AuNi<sub>5</sub> [C2/m, no. 12] (at 16 GPa) was studied in HSE, where its magnetic moment per atom equals 0.74 Bohr magnetons per atom.